Calculated properties

LDA run on TeSe₂ (C2/m, monoclinic), 2D sheet, 4-layer-thick film finished: E_vac − E_CBM = 4.52 eV